Calculated properties

When the (100) surface of TaNbTe8 in P422 (13.0 Å film) is calculated with PBE, the work function Φ is 4.6 eV.

We ran PBEsol on the rhombohedral Sb(0001) surface (14.7 Å thick film) and found that its work function Φ is 4.3 eV. As measured, Sb (R-3m) has a work function of 4.7 eV.